{"formula": "wurtzite ZnO", "sg": "P63mc", "case": "Ge on Zn's site, charge +2, no free-carrier scattering, 1e20 defects/cm³", "xc": "HSE06 (partly with r²SCAN force constants) + T-matrix and Boltzmann transport", "remark": "the same calculation in r2SCAN missed its lab check on dopants that give free carriers; the defect's scattering is probably a little low; the longest shear waves are probably too slow", "average phonon-defect relaxation rate 1/τ at 0.5 THz, force-constant change only [ns⁻¹]": 0.010, "average phonon-defect relaxation rate 1/τ at 1 THz, force-constant change only [ns⁻¹]": 0.19}
{"formula": "cubic boron nitride", "case": "substitutional W on the B site, 1 × 10^20 defects per cm^3, each with charge +1 and 2 unpaired electrons, no phonon scattering by free carriers", "xc": "r²SCAN + T-matrix and Boltzmann transport", "remark": "this method missed its lab check on dopants that give free carriers; the defect's scattering is probably a little low; leaves out scattering by the defect's spin or reorientation", "average phonon-defect relaxation rate 1/τ at 3 THz, force-constant change only [ns⁻¹]": 0.51, "average phonon-defect relaxation rate 1/τ at 4 THz, force-constant change only [ns⁻¹]": 1.8, "average phonon-defect relaxation rate 1/τ at 6 THz, force-constant change only [ns⁻¹]": 14, "average phonon-defect relaxation rate 1/τ at 8 THz, force-constant change only [ns⁻¹]": 98, "average phonon-defect relaxation rate 1/τ at 12 THz, force-constant change only [ns⁻¹]": 220, "average phonon-defect relaxation rate 1/τ at 16 THz, force-constant change only [ns⁻¹]": 130}
{"formula": "IGZO", "sg": "R3m", "case": "substitutional Fe on the Zn site, ordered cell, 1 × 10²⁰ defects per cm³, each with charge +2 and 4 unpaired electrons, no phonon scattering by free carriers", "xc": "r²SCAN + T-matrix and Boltzmann transport", "remark": "this method missed its lab check on dopants that give free carriers; the defect's scattering is probably a little low; leaves out scattering by the defect's spin or reorientation; the real, disordered material conducts heat much less well", "average phonon-defect relaxation rate 1/τ at 0.5 THz, force-constant change only [ns⁻¹]": 0.029, "average phonon-defect relaxation rate 1/τ at 1 THz, force-constant change only [ns⁻¹]": 0.39, "average phonon-defect relaxation rate 1/τ at 1.5 THz, force-constant change only [ns⁻¹]": 2.5, "average phonon-defect relaxation rate 1/τ at 2 THz, force-constant change only [ns⁻¹]": 34, "average phonon-defect relaxation rate 1/τ at 3 THz, force-constant change only [ns⁻¹]": 50, "average phonon-defect relaxation rate 1/τ at 4 THz, force-constant change only [ns⁻¹]": 49}
{"formula": "3C-SiC", "sg": "F-43m", "case": "Ca on C's site, charge +3, 1 unpaired electron, Ca relaxed off the site, no free-carrier scattering, 1e20 defects/cm³", "xc": "r²SCAN + T-matrix and Boltzmann transport", "remark": "this method missed its lab check on dopants that give free carriers; the defect's scattering is probably a little low; leaves out scattering by the defect's spin or reorientation", "average phonon-defect relaxation rate 1/τ at 2 THz, force-constant change only [ns⁻¹]": 0.63, "average phonon-defect relaxation rate 1/τ at 3 THz, force-constant change only [ns⁻¹]": 6.2, "average phonon-defect relaxation rate 1/τ at 4 THz, force-constant change only [ns⁻¹]": 190, "average phonon-defect relaxation rate 1/τ at 6 THz, force-constant change only [ns⁻¹]": 130, "average phonon-defect relaxation rate 1/τ at 8 THz, force-constant change only [ns⁻¹]": 210, "average phonon-defect relaxation rate 1/τ at 12 THz, force-constant change only [ns⁻¹]": 180}
{"formula": "zinc blende Ge₀.₅Si₀.₅", "case": "substitutional Se on the Ge site, modeled as ordered, spin-1/2 defects of charge +1 at 1 × 10²⁶ m⁻³, scattering by free carriers omitted", "xc": "PBEsol (partly with r²SCAN force constants) + T-matrix and Boltzmann transport", "remark": "the same calculation in r2SCAN missed its lab check on dopants that give free carriers; leaves out scattering by the defect's spin or reorientation; from a small supercell, whose images affect the defect strongly; the real, disordered material conducts heat much less well", "average phonon-defect relaxation rate 1/τ at 0.5 THz, force-constant change only [ns⁻¹]": 0.054, "average phonon-defect relaxation rate 1/τ at 1 THz, force-constant change only [ns⁻¹]": 1.0, "average phonon-defect relaxation rate 1/τ at 1.5 THz, force-constant change only [ns⁻¹]": 7.2, "average phonon-defect relaxation rate 1/τ at 2 THz, force-constant change only [ns⁻¹]": 51, "average phonon-defect relaxation rate 1/τ at 3 THz, force-constant change only [ns⁻¹]": 40, "average phonon-defect relaxation rate 1/τ at 4 THz, force-constant change only [ns⁻¹]": 30}
{"formula": "aluminium nitride", "case": "H in an interstitial position, q = -1, defect density 1×10²⁰ cm⁻³, without phonon-carrier scattering", "xc": "PBEsol (partly with r²SCAN force constants) + T-matrix and Boltzmann transport", "remark": "the same calculation in r2SCAN missed its lab check on dopants that give free carriers; the defect's scattering is probably a little low", "average phonon-defect relaxation rate 1/τ at 2 THz, force-constant change only [ns⁻¹]": 0.21, "average phonon-defect relaxation rate 1/τ at 3 THz, force-constant change only [ns⁻¹]": 0.96, "average phonon-defect relaxation rate 1/τ at 4 THz, force-constant change only [ns⁻¹]": 2.7, "average phonon-defect relaxation rate 1/τ at 6 THz, force-constant change only [ns⁻¹]": 12, "average phonon-defect relaxation rate 1/τ at 8 THz, force-constant change only [ns⁻¹]": 48, "average phonon-defect relaxation rate 1/τ at 12 THz, force-constant change only [ns⁻¹]": 37}
{"formula": "zinc-blende GaP", "sg": "F-43m", "case": "Ge on P's site, charge -1, no free-carrier scattering, 1e20 defects/cm³", "xc": "r²SCAN + T-matrix and Boltzmann transport", "remark": "this method missed its lab check on dopants that give free carriers; the defect's scattering is probably a little low", "average phonon-defect relaxation rate 1/τ at 0.5 THz, force-constant change only [ns⁻¹]": 0.0010, "average phonon-defect relaxation rate 1/τ at 1 THz, force-constant change only [ns⁻¹]": 0.018, "average phonon-defect relaxation rate 1/τ at 1.5 THz, force-constant change only [ns⁻¹]": 0.12, "average phonon-defect relaxation rate 1/τ at 2 THz, force-constant change only [ns⁻¹]": 0.70, "average phonon-defect relaxation rate 1/τ at 3 THz, force-constant change only [ns⁻¹]": 20}
{"formula": "cassiterite (tin(IV) oxide)", "case": "substitutional Si on the Sn site, neutral, defect concentration 1 × 10²⁰ cm⁻³", "xc": "r²SCAN + T-matrix and Boltzmann transport", "remark": "this method missed its lab check", "average phonon-defect relaxation rate 1/τ at 1.5 THz, force-constant change only [ns⁻¹]": 0.41, "average phonon-defect relaxation rate 1/τ at 2 THz, force-constant change only [ns⁻¹]": 1.3, "average phonon-defect relaxation rate 1/τ at 3 THz, force-constant change only [ns⁻¹]": 11, "average phonon-defect relaxation rate 1/τ at 4 THz, force-constant change only [ns⁻¹]": 43, "average phonon-defect relaxation rate 1/τ at 6 THz, force-constant change only [ns⁻¹]": 57, "average phonon-defect relaxation rate 1/τ at 8 THz, force-constant change only [ns⁻¹]": 110}
{"formula": "wurtzite GaN", "sg": "P63mc", "case": "Mo on Ga's site, charge +1, 2 unpaired electrons, no free-carrier scattering, 1e20 defects/cm³", "xc": "HSE06 (partly with r²SCAN force constants) + T-matrix and Boltzmann transport", "remark": "the same calculation in r2SCAN missed its lab check on dopants that give free carriers; the defect's scattering is probably a little low; leaves out scattering by the defect's spin or reorientation; from a small supercell, whose images affect the defect strongly", "average phonon-defect relaxation rate 1/τ at 1 THz, force-constant change only [ns⁻¹]": 0.056, "average phonon-defect relaxation rate 1/τ at 1.5 THz, force-constant change only [ns⁻¹]": 0.31, "average phonon-defect relaxation rate 1/τ at 2 THz, force-constant change only [ns⁻¹]": 1.1, "average phonon-defect relaxation rate 1/τ at 3 THz, force-constant change only [ns⁻¹]": 13, "average phonon-defect relaxation rate 1/τ at 4 THz, force-constant change only [ns⁻¹]": 50, "average phonon-defect relaxation rate 1/τ at 6 THz, force-constant change only [ns⁻¹]": 24}
{"formula": "diamond-cubic Ge", "sg": "Fd-3m", "case": "Ru on Ge's site, neutral, 1e20 defects/cm³", "xc": "r²SCAN + T-matrix and Boltzmann transport", "remark": "this method missed its lab check", "average phonon-defect relaxation rate 1/τ at 0.5 THz, force-constant change only [ns⁻¹]": 0.0068, "average phonon-defect relaxation rate 1/τ at 1 THz, force-constant change only [ns⁻¹]": 0.12, "average phonon-defect relaxation rate 1/τ at 1.5 THz, force-constant change only [ns⁻¹]": 0.88, "average phonon-defect relaxation rate 1/τ at 2 THz, force-constant change only [ns⁻¹]": 9.2, "average phonon-defect relaxation rate 1/τ at 3 THz, force-constant change only [ns⁻¹]": 36, "average phonon-defect relaxation rate 1/τ at 4 THz, force-constant change only [ns⁻¹]": 7.5}
{"formula": "monoclinic hafnium dioxide", "sg": "P2₁/c", "case": "substitutional Ca on the Hf site, q = -2, defect density 1×10²⁰ cm⁻³, without phonon-carrier scattering", "xc": "HSE06 (partly with r²SCAN force constants) + T-matrix and Boltzmann transport", "remark": "the same calculation in r2SCAN missed its lab check on dopants that give free carriers; the defect's scattering is probably a little low; the host's anharmonic force constants fit less well than usual", "average phonon-defect relaxation rate 1/τ at 1.5 THz, force-constant change only [ns⁻¹]": 1.7, "average phonon-defect relaxation rate 1/τ at 2 THz, force-constant change only [ns⁻¹]": 6.0, "average phonon-defect relaxation rate 1/τ at 3 THz, force-constant change only [ns⁻¹]": 30, "average phonon-defect relaxation rate 1/τ at 4 THz, force-constant change only [ns⁻¹]": 47, "average phonon-defect relaxation rate 1/τ at 6 THz, force-constant change only [ns⁻¹]": 77, "average phonon-defect relaxation rate 1/τ at 8 THz, force-constant change only [ns⁻¹]": 82}
{"formula": "elemental silicon", "case": "substitutional Ir, 1 × 10²⁰ cm⁻³ neutral defects, each with 1 unpaired spin", "xc": "r²SCAN + T-matrix and Boltzmann transport", "remark": "this method missed its lab check; leaves out scattering by the defect's spin or reorientation; rough, as its electronic state depends on the k-points", "average phonon-defect relaxation rate 1/τ at 1 THz, force-constant change only [ns⁻¹]": 0.99, "average phonon-defect relaxation rate 1/τ at 1.5 THz, force-constant change only [ns⁻¹]": 7.4, "average phonon-defect relaxation rate 1/τ at 2 THz, force-constant change only [ns⁻¹]": 51, "average phonon-defect relaxation rate 1/τ at 3 THz, force-constant change only [ns⁻¹]": 210, "average phonon-defect relaxation rate 1/τ at 4 THz, force-constant change only [ns⁻¹]": 87, "average phonon-defect relaxation rate 1/τ at 6 THz, force-constant change only [ns⁻¹]": 82}
{"formula": "indium monoarsenide", "case": "substitutional Cl on the As site, q = +2, defect density 1×10²⁰ cm⁻³, without phonon-carrier scattering", "xc": "r²SCAN + T-matrix and Boltzmann transport", "remark": "this method missed its lab check on dopants that give free carriers; the defect's scattering is probably a little low; the host's gap nearly or wholly closes in this functional", "average phonon-defect relaxation rate 1/τ at 0.5 THz, force-constant change only [ns⁻¹]": 0.32, "average phonon-defect relaxation rate 1/τ at 1 THz, force-constant change only [ns⁻¹]": 14, "average phonon-defect relaxation rate 1/τ at 1.5 THz, force-constant change only [ns⁻¹]": 50, "average phonon-defect relaxation rate 1/τ at 2 THz, force-constant change only [ns⁻¹]": 71}
{"formula": "gallium monoarsenide", "case": "substitutional S on the As site, q = +1, defect density 1×10²⁰ cm⁻³, without phonon-carrier scattering", "xc": "HSE06 (partly with r²SCAN force constants) + T-matrix and Boltzmann transport", "remark": "the same calculation in r2SCAN missed its lab check on dopants that give free carriers; the defect's scattering is probably a little low", "average phonon-defect relaxation rate 1/τ at 0.5 THz, force-constant change only [ns⁻¹]": 0.0019, "average phonon-defect relaxation rate 1/τ at 1 THz, force-constant change only [ns⁻¹]": 0.040, "average phonon-defect relaxation rate 1/τ at 1.5 THz, force-constant change only [ns⁻¹]": 0.43, "average phonon-defect relaxation rate 1/τ at 2 THz, force-constant change only [ns⁻¹]": 3.5, "average phonon-defect relaxation rate 1/τ at 3 THz, force-constant change only [ns⁻¹]": 8.1, "average phonon-defect relaxation rate 1/τ at 4 THz, force-constant change only [ns⁻¹]": 8.2}
{"formula": "beta-gallia", "case": "substitutional Li on the Ga site, tetrahedrally coordinated Ga site, charge state -2, free-carrier scattering neglected, defect concentration 1 × 10²⁰ cm⁻³", "xc": "PBEsol (partly with r²SCAN force constants) + T-matrix and Boltzmann transport", "remark": "the same calculation in r2SCAN missed its lab check on dopants that give free carriers; the defect's scattering is probably a little low; the change in the bonds probably reaches beyond the atoms calculated", "average phonon-defect relaxation rate 1/τ at 1.5 THz, force-constant change only [ns⁻¹]": 2.1, "average phonon-defect relaxation rate 1/τ at 2 THz, force-constant change only [ns⁻¹]": 9.6, "average phonon-defect relaxation rate 1/τ at 3 THz, force-constant change only [ns⁻¹]": 42, "average phonon-defect relaxation rate 1/τ at 4 THz, force-constant change only [ns⁻¹]": 79, "average phonon-defect relaxation rate 1/τ at 6 THz, force-constant change only [ns⁻¹]": 86}
{"formula": "alpha-aluminium oxide", "sg": "R3̄c", "case": "Cu in an interstitial position, q = +1, defect density 1×10²⁰ cm⁻³, without phonon-carrier scattering", "xc": "HSE06 (partly with r²SCAN force constants) + T-matrix and Boltzmann transport", "remark": "the same calculation in r2SCAN missed its lab check on dopants that give free carriers; the defect's scattering is probably a little low", "average phonon-defect relaxation rate 1/τ at 2 THz, force-constant change only [ns⁻¹]": 0.80, "average phonon-defect relaxation rate 1/τ at 3 THz, force-constant change only [ns⁻¹]": 4.5, "average phonon-defect relaxation rate 1/τ at 4 THz, force-constant change only [ns⁻¹]": 18, "average phonon-defect relaxation rate 1/τ at 6 THz, force-constant change only [ns⁻¹]": 150, "average phonon-defect relaxation rate 1/τ at 8 THz, force-constant change only [ns⁻¹]": 140, "average phonon-defect relaxation rate 1/τ at 12 THz, force-constant change only [ns⁻¹]": 160}